TiBr2Cl2 (P2) | PET-MAD-S 1.6+D3(BJ) (machine-learned potential) | excess enthalpy over a mechanical mixture of P2/c TiCl4 and P2/c TiBr4 -0.779 meV per atom